rVV10 gives a 2D form of CdI$_{2}$ (space group P$\bar{3}$m1, no. 164) (1 layer) an electron effective mass m* of 0.48 m_e.
DFT (PBEsol) predicts that FeOsIn6 (space group Pmn21) (remark: doubtful: the gap is so narrow that the bands may be inverted) has an electron effective mass m* of 0.70 m_e.
r2SCAN+rVV10 gives Pb3SSeTe (space group No. 12) (remark: doubtful) an electron effective mass m* of 0.16 m_e.
r2SCAN+D3(BJ) predicts that a 2D form of Ga$_{2}$SeS (space group R3m, no. 160) (4 layers) has an electron effective mass m* of 0.42 m_e.
DFT (PBEsol) gives a 2D form of Pb$_{2}$SSe an electron effective mass m* of 0.13 m_e.
DFT (PBEsol) predicts that La7YO12 (space group Pm) has an electron effective mass m* of 0.82 m_e.
rVV10 predicts that BaBi$_{2}$O$_{4}$ (space group R$\bar{3}$m, no. 166) has an electron effective mass m* of 2.98 m_e.
HSE06 hybrid DFT predicts that Zn3HgSe4 (space group Cm) has an electron effective mass m* of 0.11 m_e.